According to GGA-PBEsol, the asymmetric 81° grain boundary (5 -2 2)/(-9 5 -6) in L10 TiAl (remark: not checked against measurements; sensitive to the k-points) has a grain boundary energy of 1.05 J/m2.
According to r²SCAN, LaOs2Si2 (I4/mmm, tetragonal) (remark: not checked against measurements) has a PDOS_Os-d(EF)/ΣPDOS(EF) of 48 %, a Si s-state weight in the summed PDOS at EF of 3 %, a Si p-state weight in the summed PDOS at EF of 16 % and a PDOS_Si-d(EF)/ΣPDOS(EF) of 1 %.
According to transition-state theory on r2SCAN+rVV10 (no better than guessing on published processes), the initial uptake of tricarbonyl(trimethylenemethane)ruthenium after the inhibitor (dimethylamino)trimethylsilane (100 Pa; a layer with a one-molecule gap in each cell wherever it stays) on bare Ru(0001) versus amorphous SiO2 with 4.1 Si-CH3 per nm² (precursor at 10 Pa) (remark: this method missed its lab check on sticking probabilities; first steps on ideal surfaces, not a film's selectivity; one patch of a glass that a learned potential made; the slab may have a lower form; this approach missed its lab check on selectivity; uptake on Ru(0001) may be too high; uptake on methylated SiO2 may be too low) has a log10 of the uptake rate on Ru(0001) over that on methylated SiO2 (150 °C) of 19.5, a log10 of the uptake rate on Ru(0001) over that on methylated SiO2 (250 °C) of 16.2 and a log10 of the uptake rate on Ru(0001) over that on methylated SiO2 (350 °C) of 13.9.
According to rev-vdW-DF2, SiCl3I* → SiCl2I* + Cl* on the Si-terminated (10-11) surface of hexagonal MoSi2 (remark: not checked against measurements; the surface itself rearranges) has a ΔEr (each adsorbed species calculated separately) of -1.12 eV.
At the r²SCAN level, P incorporated on the Si sublattice (PSi) in β-silicon nitride (P6_3/m, hexagonal) (charge -1, Cs symmetry, local vibrational mode: the only one found about its light atoms, mostly of atoms other than the defect's P, in a phonon gap) (remark: further local modes may be missing; may lie within the host's longitudinal optical band) shows a fraction of the mode's kinetic energy on an N atom 1.77 Å from the defect's P (larger fraction of 2 such atoms) of 0.24, a fraction of the mode's kinetic energy on an N atom 1.77 Å from the defect's P (smaller fraction of 2 such atoms) of 0.22, a normalized kinetic energy distribution (KED) weight in the mode for a neighboring N atom 1.72 Å away from the defect's P of 0.18 and a fractional contribution of the defect's phosphorus atom to the kinetic energy of the mode of 0.06.
According to r2SCAN+rVV10, brookite-type TiO2 with 2 Gd on the Ti sublattice and 1 vacancy on the O sublattice per 16 formula units (lowest arrangement found, stress-free, space group P1) (remark: not checked against measurements; the brookite cell is partly reconstructed; the brookite cell's phonons weren't tested) has a smallest lattice constant of 5.230 Å, a length of the intermediate cell axis of 5.536 Å, a longest unit-cell edge of 9.531 Å, a V/f.u. of 34.47 Å3 and a maximum displacement from an ideal lattice site of 0.66 Å.
At the r2SCAN+rVV10 level, the reaction P(SiH3)3(g) → P(SiH3)2* + SiH3* (dissociative adsorption) at two neighbouring rebonded atoms at a step's foot (bare Si and bare Si) on 2×1-reconstructed Si(001) with rebonded SB steps, otherwise H-terminated (4.73 nm² cell) shows a zero-point vibrational energy (ZPVE) correction to the barrier height, measured from the adsorbed state of -0.03 eV, a change in the transition-state energy on including ZPE, versus separated reactants of 0.02 eV, a zero-point vibrational energy (ZPVE) correction to the adsorption energy of the reactant before it reacts of 0.04 eV and a zero-point vibrational contribution to the energy of reaction, with the separated reactants as the zero of energy and the product as the final state of 0.04 eV.
According to LDA, wurtzite GaN co-doped with Sr (4.17% of cation sites) and Sn (4.17% of cation sites) (stress-free, one quasi-random Ga44Sr2Sn2N48 cell, single domain) (remark: not checked against measurements) has a piezoelectric coefficient e33 of 0.86 C/m2, a piezoelectric coefficient e31 of -0.46 C/m2, a piezoelectric coefficient e15 of -0.35 C/m2 and an effective thin-film piezoelectric coefficient e31,f of -0.71 C/m2.